Computed values

H/Ge(001)-(2×1), reaction H* + H* → H2(g) (recombinative desorption) with one atom from each of two neighbouring top atoms that aren't dimerised (GeH-H and SnH-H), 2.56 nm² cell | r²SCAN+rVV10 (remark: not checked against measurements) | E_rxn to fully separated products -0.27 eV | surface reaction energy excluding product desorption -0.30 eV | desorption energy of the gaseous product 0.04 eV
gaseous GaMe2(iPr-amd), iPr-amd: N,N'-diisopropylacetamidinato | PBE0-D3(BJ) | R(Ga-C), central atom-ligand 1.963 Å | smallest Ga-N interatomic distance, central atom to ligand 2.019 Å | longest Ga–N distance from central atom to ligand 2.022 Å | intrinsic atomic orbital charge on the central Ga 0.88 e | QTAIM charge on the central Ga 1.48 e
the aqueous equilibrium [TiO(H2O)5]²⁺ + C2H8O7P2 ⇌ [Ti(C2H7O7P2)(OH)(H2O)3]²⁺ + 2 H2O, ligand, in any protonation state: 1-hydroxyethane-1,1-diphosphonate | ωB97M-V/SMD//B3LYP-D4 with 12 explicit outer waters (remark: not checked against measurements, and ωB97M-V/SMD's mean absolute error on binding constants is 1.8 log units) | log K value for the reaction at 25 °C 2.8 | standard reaction free energy ΔG° at 25 °C -15.7 kJ mol⁻¹
bare monoclinic HfO2(001), Cl atom (in Cl3Ti; bonded to Ti, and to Hf of the surface) of reacted TiCl4 (split into Cl3Ti (on Hf and O) and Cl (on Hf)), coverage 0.95 per nm² | HSE06 ΔSCF on r²SCAN+rVV10 geometries (remark: its lab check passed, but had no case like this; the surface is metastable, as it has a lower form; other products may be lower) | Cl 2p3/2 XPS peak position on a binding-energy scale zeroed at the adsorbate-free surface's vacuum level and calibrated with one measured line 204.62 eV
H/Ge(100)-(2×1) (1 H per dimer atom) vs a-SiO₂ (OH density 4.1 nm⁻²), initial uptake of SiH4 with no inhibitor, precursor at 10 Pa | transition-state theory on HSE06-D3(BJ)//r²SCAN+rVV10 (no better than guessing on published processes) (remark: r2SCAN+rVV10 missed its lab check on sticking probabilities; first steps on ideal surfaces, not a film's selectivity; one patch of a glass that a learned potential made; the slab has a lower form; this approach missed its lab check on selectivity) | log10 of the uptake rate on H-terminated Ge normalized to that on SiO₂ at 400 °C -1.8 | log10 of the uptake rate on H-terminated Ge normalized to that on SiO₂ at 500 °C -1.3 | log10 of the uptake rate on H-terminated Ge normalized to that on SiO₂ at 600 °C -1.0
gas-phase reaction SnPh4 → SnPh3 + Ph | a collision-limit estimate on ωB97M-V//PBE0-D3(BJ) (remark: not checked against measurements) | log10 of the upper limit to the high-pressure-limit rate constant (s⁻¹) at 200 °C -17.1 | log10 of the upper limit to the high-pressure-limit rate constant (s⁻¹) at 300 °C -10.5 | log10 of the upper limit to the high-pressure-limit rate constant (s⁻¹) at 400 °C -6.0
diffusion of the interstitial H along the (011) twin boundary in MnP-type NiSi | DFT-PBEsol (remark: not checked against measurements) | ΔE_seg (reference: same defect in bulk NiSi, negative = segregation favored) -0.11 eV
ordinary near-interface As–As bond in Al₂O₃/In₀.₅Ga₀.₅As(001) (As-terminated substrate), 1.2 Å into the In0.5Ga0.5As from interface 1, the upper As-terminated (001) face of In0.5Ga0.5As against Al2O3, total charge +1, reaction: among the atoms of As-H-As, a step that breaks As-As and As-H and forms As-As, O-H and Al-O | DFT-r2SCAN (remark: one path at one site in one model; a more direct path may be much lower; more than one step, with one saddle converged; the products have a lower arrangement; only H's modes are counted; not checked against measurements) | zero-point energy of the transition state minus that of the reactant state, with hydrogen -0.081 eV | change in forward barrier height due to zero-point energy, deuterated -0.057 eV | zero-point energy correction to the reverse barrier for hydrogen -0.169 eV | ΔE_ZPE,rev (D) -0.119 eV | ZPE correction to ΔE_rxn with ordinary hydrogen (protium) 0.088 eV | zero-point energy correction to the reaction energy, with deuterium 0.062 eV
elementary step SiH₂Cl* → SiH₂* + Cl* on the Ru/Si-terminated (110) surface of RuSi in the CsCl structure type | optB88-vdW//rev-vdW-DF2 (remark: not checked against measurements) | reaction energy with each species adsorbed separately 0.64 eV
LuCu₄Al₈ in I4/mmm, no. 139, r2SCAN structure | r²SCAN + spin-orbit coupling + Boltzmann transport with a constant relaxation time (remark: the same calculation in r2SCAN missed its lab check on Hall coefficients for a constant mean free path; a component's sign depends on the scattering that is assumed) | normal Hall coefficient at 295 K (low field along a, negative for n-type conduction) 4.45 ×10⁻¹⁰ m³/C | ordinary Hall coefficient R_0 in the low-field limit (T = 295 K, H ∥ c, negative for electrons) 2.47 ×10⁻¹⁰ m³/C | ordinary R_H at 295 K (low-field limit, directional average, negative if electron-like) 3.79 ×10⁻¹⁰ m³/C
SiCl₄ adsorbed at a fluorinated α-Al₂O₃(0001) surface carrying 5.1 singly coordinated and 5.1 bridging F atoms per nm², coverage 0.73 per nm², intact | r²SCAN+rVV10 | net atoms-in-molecules (Bader) charge on the adsorbate 0.03 e | vacuum-level change caused by the adsorbate -0.36 eV
gas-phase dissociative ionization e⁻ + SnCl2(PMe3) → SnCl2 + PMe3⁺ + 2 e⁻ | r²SCAN-D4//ωB97X-D3(BJ) (remark: not checked against measurements) | thermochemical reaction threshold ΔE(0 K) 8.68 eV
gaseous tetramethoxotin (Sn(OMe)4), O atom (bonded to C and Sn; one of 4 alike), isolated molecule | r²SCAN ΔSCF on r²SCAN+rVV10 geometries | E_B(O 1s) (E_vac = 0, calibrated to one experimental line) 537.38 eV | O 1s CLS relative to O coordinated to 2 H in an isolated H₂O molecule -2.52 eV | initial-state term of ΔE_B(O 1s) relative to O attached to 2 H in H₂O gas -0.12 eV | final-state component ΔE_final of the O 1s shift from O bonded to 2 H in H₂O gas -2.40 eV
single Pt atom on freestanding pristine monolayer 1H-TaS₂, at the transition state for passing through | rev-vdW-DF2 | distance from the sheet's mid-plane 1.04 Å | Bader charge of Pt -0.26 e | site-projected moment of Pt (Hirshfeld scheme) 0.00 μB | N↑ − N↓ 0 μB | shortest Pt-S distance 2.31 Å | shortest Pt-Ta distance 2.54 Å
isolated Cl⁰–Hf⁰ atom pair, lowest electronic state found, spin-unrestricted | scalar-relativistic r²SCAN | ⟨S²⟩ at 0.7 Å 0.75 | ⟨S²⟩ at 0.8 Å 0.75 | ⟨S²⟩ at 0.9 Å 0.75 | ⟨S²⟩ at 1 Å 0.77 | ⟨S²⟩ at 1.1 Å 3.76 | ⟨S²⟩ at 1.2 Å 3.76
β-Ga₂O₃, migration of the C interstitial, path: the lowest for long-range travel along one line, charge +4 | DFT-PBEsol (remark: not checked against measurements) | migration barrier E_m 1.24 eV
SiH₃N(CH₃)₂(ads) → N(CH₃)₂(ads) + SiH₃(ads) on Si-terminated t-WSi₂(112) | rev-vdW-DF2 (remark: this method missed its lab check) | E_a from the adsorbed reactant 0.61 eV | energy of the activated complex relative to the reactant in the gas phase -0.71 eV
otherwise H-terminated Si(001)-2×1, band of the Ge-H stretch of GeH bonded to Ge and two Si (one mode per cell) at the reacting site after the step GeH4(g) → GeH3* + H* (at the two atoms of one dimer (bare Ge and bare Ge)), 2.4 nm² cell | DFT-PBEsol (remark: not checked against measurements; the product may have lower forms) | out-of-plane IR intensity per cell 17 km/mol
aqueous cleavage of the Si-O bond of Si(CH3)3-OSiH3 (a cluster model of a low-k organosilicate) by HF with acetic acid, 3 further explicit waters, etchant at 1 mol/L, its parts already together, direct path with no adduct | ωB97M-V/SMD//B3LYP-D4 (remark: this method missed its lab check) | overall free-energy barrier ΔG‡ (25 °C, largest climb from the reactants or any earlier minimum) 91.9 kJ mol⁻¹ | lg(k/s⁻¹) per bond from Eyring theory at 25 °C and c(preassociated etchant) = 1 mol/L -3.3
InGaZnO₄ in P2/m, no. 10, Ga antisite on the Zn site next to a Zn antisite on the Ga site, Ga and Zn ordered in rows, charge 0 | DFT-r2SCAN | Bader charge of one O atom 1.3 Å from the defect center -1.30 e | Bader charge of one O atom 1.5 Å from the defect center -1.31 e | Bader charge of one Zn atom 1.6 Å from the defect center 1.32 e | Bader charge of one Ga atom 1.6 Å from the defect center 1.94 e | Bader charge of one O atom 2.6 Å from the defect center -1.29 e | ⟨q_Bader⟩ over 2 O atoms at 2.7 Å from the defect centre -1.31 e
α-quartz SiO₂, substitutional F on the O site next to interstitial F, in its lowest form at each charge | DFT-r2SCAN (remark: not checked against measurements) | P_min (q = 0), lowest principal value of the elastic dipole tensor P_ij (P > 0 for expansion) 3.2 eV | intermediate eigenvalue of the elastic dipole tensor in charge state 0 (positive for lattice expansion) 8.0 eV | largest principal value of the elastic dipole tensor in charge state 0 (positive for lattice expansion) 11.3 eV
RhSi in Pnma, no. 62, boron trapped by the silicon vacancy, B next to 6 Rh and 2 Si, including the vacancy's formation, B taken from B2H6 with release of H2, removed Si referred to the pure element | DFT-r2SCAN (remark: not checked against measurements) | E_sol (no ZPE) 2.16 eV | E_sol (with ZPE) 1.77 eV
gaseous B(NMe3), name: (trimethylamine)boron | ωB97M-V//ωB97X-D3(BJ) | B 2p contribution to the hole orbital after ionisation without geometry relaxation 90 % | fraction of the vertically ionized orbital outside the occupied free-atom shells 5 % | hole-orbital RMS radius (vertical ionisation) 1.6 Å
the gas-phase dissociation InMe(SiH3) → In(SiH3) + CH3 | r²SCAN-D4//ωB97X-D3(BJ) (remark: not checked against measurements) | bond dissociation energy (BDE) at 0 K 1.24 eV